Sc2Rh3Sn (space group P-3m1, No. 164); r2SCAN; atomic volume 16.4 Å³ per atom
Cs4SrH6 (space group R-3c); r2SCAN+U ΔSCF, scaled to measurement; est. first 4f-to-5d transition energy of Ce(III) in absorption 2.20 eV
SrCu4Sn2 (100) (space group I4/mcm, No. 140); RPBE; E_ad of C using RPBE 3.67 eV
Cu23Ag17 (space group P1, No. 1); revTPSS; net magnetization 0.00 μ_B/atom